First-principles data

| Crystal | Space group | Functional | R at λ = 450 nm [%] | R at λ = 550 nm [%] | R at λ = 633 nm [%] | R at λ = 650 nm [%] |
|---|---|---|---|---|---|---|
| Cu2 Ga1 La1 P1 | I4mm | r2SCAN meta-GGA | 52 | 46 | 45 | 45 |